* W2ReRh3 (P2/c): phonons alone in r2SCAN, at 300 K r2SCAN electron mean free path at 300 K 8.1 nm
* BaThSc2PtGeN (P4/nmm): r2SCAN meta-GGA K$_{0}$ 62 GPa